hydroxylated m-HfO₂(1̄11) (2.3 terminal OH nm⁻², 2.3 bridging OH nm⁻²), reaction O-H* + SnI4 → O-SnI3* + HI (first ligand exchange), 1.31 nm² supercell by HSE06-D3(BJ)//r²SCAN+rVV10 (remark: r2SCAN+rVV10 missed its lab check on barriers) → activation barrier (from an intermediate) 1.08 eV, transition-state energy (relative to the separated reactants) -1.31 eV, reverse barrier (from an intermediate) 0.96 eV, overall barrier (largest rise from any state to a later one, desorption included) 1.83 eV